Calculated properties

perovskite-phase CaTiO3, (111) film at +2% biaxial strain, space group Pc, pseudocubic axes a ≤ b ≤ c / LDA (remark: the same calculation in r2SCAN+rVV10 missed its lab check; the cell is polar, so this may be a frozen ferroelectric's response; r2SCAN+rVV10 missed a lab check of how strain shifts anatase's soft mode) / soft-mode frequency along the a axis 88 cm^-1 / soft-mode frequency along the b axis 88 cm^-1 / soft-mode frequency (E ∥ c) 88 cm^-1 / ratio of the soft-mode dielectric strength to the ionic permittivity along a 0.25 / ratio of the soft-mode dielectric strength to the ionic permittivity along b 0.25 / relative contribution of the soft mode to the lattice dielectric constant along c 0.38
Be-doped, O-deficient anatase TiO2 (1 Be_Ti + 1 V_O in 16 f.u.), lowest arrangement found, stress-free, space group P1, the ideal anatase cell's axes a ≤ b / r2SCAN+rVV10 (remark: this method missed its lab check; the cell is polar, so this may be a frozen ferroelectric's response) / soft-mode frequency along the a axis 232 cm^-1 / soft-mode frequency along the b axis 262 cm^-1 / soft-mode frequency (E ∥ c) 319 cm^-1 / ratio of the soft-mode dielectric strength to the ionic permittivity along a 0.21 / ratio of the soft-mode dielectric strength to the ionic permittivity along b 0.23 / relative contribution of the soft mode to the lattice dielectric constant along c 0.11
RP Ca3Hf2O7, (001) film at 0% biaxial strain, space group Cmc21, the ideal Ruddlesden-Popper cell's axes a ≤ b / PBEsol (remark: the same calculation in r2SCAN+rVV10 missed its lab check; r2SCAN+rVV10 missed a lab check of how strain shifts anatase's soft mode) / soft-mode frequency along the a axis 251 cm^-1 / soft-mode frequency along the b axis 251 cm^-1 / soft-mode frequency (E ∥ c) 76 cm^-1 / ratio of the soft-mode dielectric strength to the ionic permittivity along a 0.14 / ratio of the soft-mode dielectric strength to the ionic permittivity along b 0.14 / relative contribution of the soft mode to the lattice dielectric constant along c 0.12
anatase TiO2 with 1 Zn for Ti and 1 O vacancy in 8 formula units, lowest arrangement found, stress-free, space group Cm, the ideal anatase cell's axes a ≤ b / LDA (remark: the same calculation in r2SCAN+rVV10 missed its lab check; the cell is polar, so this may be a frozen ferroelectric's response) / soft-mode frequency along the a axis 292 cm^-1 / soft-mode frequency along the b axis 38 cm^-1 / soft-mode frequency (E ∥ c) 278 cm^-1 / ratio of the soft-mode dielectric strength to the ionic permittivity along a 0.26 / ratio of the soft-mode dielectric strength to the ionic permittivity along b 0.15 / relative contribution of the soft mode to the lattice dielectric constant along c 0.10
Ca-doped, O-deficient anatase TiO2 (2 Ca_Ti + 2 V_O in 8 f.u.), lowest arrangement found, stress-free, space group P-1, the ideal anatase cell's axes a ≤ b / LDA (remark: the same calculation in r2SCAN+rVV10 missed its lab check; the anatase cell is probably only metastable; the anatase cell is partly reconstructed) / soft-mode frequency along the a axis 258 cm^-1 / soft-mode frequency along the b axis 582 cm^-1 / soft-mode frequency (E ∥ c) 307 cm^-1 / ratio of the soft-mode dielectric strength to the ionic permittivity along a 0.10 / ratio of the soft-mode dielectric strength to the ionic permittivity along b 0.21 / relative contribution of the soft mode to the lattice dielectric constant along c 0.12
perovskite SrTiO3 with 1 La for Sr and 1 Al for Ti in 4 formula units, lowest arrangement found, (001) film at -3% biaxial strain, space group P2, pseudocubic axes a ≤ b / r2SCAN+rVV10 (remark: this method missed its lab check; for one orientation of the dopants; r2SCAN+rVV10 missed a lab check of how strain shifts anatase's soft mode; omits the quantum motion that keeps real SrTiO3 non-polar) / soft-mode frequency along the a axis 199 cm^-1 / soft-mode frequency along the b axis 162 cm^-1 / soft-mode frequency (E ∥ c) 111 cm^-1 / ratio of the soft-mode dielectric strength to the ionic permittivity along a 0.36 / ratio of the soft-mode dielectric strength to the ionic permittivity along b 0.11 / relative contribution of the soft mode to the lattice dielectric constant along c 0.52
rutile TiO2 with 2 Al for Ti and 1 O vacancy in 8 formula units, lowest arrangement found, (110) film clamped to the lattice of IrO2, space group Cm, the ideal rutile cell's axes a ≤ b / PBEsol (remark: the same calculation in r2SCAN+rVV10 missed its lab check; the cell is polar, so this may be a frozen ferroelectric's response; r2SCAN+rVV10 missed a lab check of how strain shifts anatase's soft mode; undoped rutile TiO2 comes out much too soft) / soft-mode frequency along the a axis 178 cm^-1 / soft-mode frequency along the b axis 178 cm^-1 / soft-mode frequency (E ∥ c) 183 cm^-1 / ratio of the soft-mode dielectric strength to the ionic permittivity along a 0.12 / ratio of the soft-mode dielectric strength to the ionic permittivity along b 0.12 / relative contribution of the soft mode to the lattice dielectric constant along c 0.30
germanium-alloyed rutile TiO2 containing 1 Ge in place of Ti per 8 formula units, (101) film clamped to the lattice of SnO2, space group P1, the ideal rutile cell's axes / r2SCAN+rVV10 (remark: this method missed its lab check; the cell is polar, so this may be a frozen ferroelectric's response; r2SCAN+rVV10 missed a lab check of how strain shifts anatase's soft mode; undoped rutile TiO2 comes out much too soft) / soft-mode frequency along the a axis 68 cm^-1 / soft-mode frequency along the b axis 85 cm^-1 / soft-mode frequency (E ∥ c) 127 cm^-1 / ratio of the soft-mode dielectric strength to the ionic permittivity along a 0.22 / ratio of the soft-mode dielectric strength to the ionic permittivity along b 0.26 / relative contribution of the soft mode to the lattice dielectric constant along c 0.24
perovskite-phase CaHfO3, (001) film at +3% biaxial strain, space group P21/m, pseudocubic axes a ≤ b / PBEsol (remark: the same calculation in r2SCAN+rVV10 missed its lab check; r2SCAN+rVV10 missed a lab check of how strain shifts anatase's soft mode) / soft-mode frequency along the a axis 92 cm^-1 / soft-mode frequency along the b axis 56 cm^-1 / soft-mode frequency (E ∥ c) 153 cm^-1 / ratio of the soft-mode dielectric strength to the ionic permittivity along a 0.42 / ratio of the soft-mode dielectric strength to the ionic permittivity along b 0.78 / relative contribution of the soft mode to the lattice dielectric constant along c 0.17
superlattice of alternating (110) layers of perovskite SrTiO3 and BaZrO3, 3 and 1 cation planes in turn, stress-free, space group Pmc21, pseudocubic axes a ≤ b / r2SCAN+rVV10 (remark: this method missed its lab check; the cell is polar, so this may be a frozen ferroelectric's response; omits the quantum motion that keeps real SrTiO3 non-polar) / soft-mode frequency along the a axis 46 cm^-1 / soft-mode frequency along the b axis 46 cm^-1 / soft-mode frequency (E ∥ c) 144 cm^-1 / ratio of the soft-mode dielectric strength to the ionic permittivity along a 0.18 / ratio of the soft-mode dielectric strength to the ionic permittivity along b 0.18 / relative contribution of the soft mode to the lattice dielectric constant along c 0.38
rock-salt MgO supercell with 1 of its 16 Mg atoms replaced by Be, stress-free, space group R3m, pseudocubic axes a ≤ b ≤ c / PBEsol (remark: the same calculation in r2SCAN+rVV10 missed its lab check) / soft-mode frequency along the a axis 374 cm^-1 / soft-mode frequency along the b axis 374 cm^-1 / soft-mode frequency (E ∥ c) 374 cm^-1 / ratio of the soft-mode dielectric strength to the ionic permittivity along a 0.13 / ratio of the soft-mode dielectric strength to the ionic permittivity along b 0.13 / relative contribution of the soft mode to the lattice dielectric constant along c 0.13
germanium-alloyed rutile TiO2 containing 1 Ge in place of Ti per 8 formula units, (110) film clamped to the lattice of IrO2, space group Cm, the ideal rutile cell's axes a ≤ b / r2SCAN+rVV10 (remark: this method missed its lab check; for one orientation of the dopants; the cell is polar, so this may be a frozen ferroelectric's response; r2SCAN+rVV10 missed a lab check of how strain shifts anatase's soft mode; undoped rutile TiO2 comes out much too soft) / soft-mode frequency along the a axis 113 cm^-1 / soft-mode frequency along the b axis 113 cm^-1 / soft-mode frequency (E ∥ c) 62 cm^-1 / ratio of the soft-mode dielectric strength to the ionic permittivity along a 0.19 / ratio of the soft-mode dielectric strength to the ionic permittivity along b 0.19 / relative contribution of the soft mode to the lattice dielectric constant along c 0.56
(Al, Mo) co-doped rutile TiO2 with 2 Al and 1 Mo on Ti sites in 8 formula units, lowest arrangement found, stress-free, space group Imm2, the ideal rutile cell's axes a ≤ b / PBEsol (remark: the same calculation in r2SCAN+rVV10 missed its lab check; the cell is polar, so this may be a frozen ferroelectric's response; undoped rutile TiO2 comes out much too soft) / soft-mode frequency along the a axis 84 cm^-1 / soft-mode frequency along the b axis 84 cm^-1 / soft-mode frequency (E ∥ c) 198 cm^-1 / ratio of the soft-mode dielectric strength to the ionic permittivity along a 0.14 / ratio of the soft-mode dielectric strength to the ionic permittivity along b 0.14 / relative contribution of the soft mode to the lattice dielectric constant along c 0.33
Sr-site co-substituted SrTiO3 perovskite (1 La + 1 Li, 4-f.u. cell), lowest arrangement found, stress-free, space group Cm, pseudocubic axes a ≤ b ≤ c / PBEsol (remark: the same calculation in r2SCAN+rVV10 missed its lab check; the cell is polar, so this may be a frozen ferroelectric's response; omits the quantum motion that keeps real SrTiO3 non-polar) / soft-mode frequency along the a axis 98 cm^-1 / soft-mode frequency along the b axis 97 cm^-1 / soft-mode frequency (E ∥ c) 149 cm^-1 / ratio of the soft-mode dielectric strength to the ionic permittivity along a 0.16 / ratio of the soft-mode dielectric strength to the ionic permittivity along b 0.10 / relative contribution of the soft mode to the lattice dielectric constant along c 0.13
Al-doped, O-deficient anatase TiO2 (2 Al_Ti + 1 V_O in 12 f.u.), one quasi-random cell, stress-free, space group P1, the ideal anatase cell's axes a ≤ b / PBEsol (remark: the same calculation in r2SCAN+rVV10 missed its lab check) / soft-mode frequency along the a axis 273 cm^-1 / soft-mode frequency along the b axis 116 cm^-1 / soft-mode frequency (E ∥ c) 362 cm^-1 / ratio of the soft-mode dielectric strength to the ionic permittivity along a 0.12 / ratio of the soft-mode dielectric strength to the ionic permittivity along b 0.23 / relative contribution of the soft mode to the lattice dielectric constant along c 0.10
8-formula-unit BaTiO3 perovskite supercell with 1 Mg substituted for Ba, stress-free, space group P4mm, pseudocubic axes a ≤ b ≤ c / LDA (remark: the same calculation in r2SCAN+rVV10 missed its lab check; the cell is polar, so this may be a frozen ferroelectric's response) / soft-mode frequency along the a axis 99 cm^-1 / soft-mode frequency along the b axis 99 cm^-1 / soft-mode frequency (E ∥ c) 163 cm^-1 / ratio of the soft-mode dielectric strength to the ionic permittivity along a 0.19 / ratio of the soft-mode dielectric strength to the ionic permittivity along b 0.19 / relative contribution of the soft mode to the lattice dielectric constant along c 0.14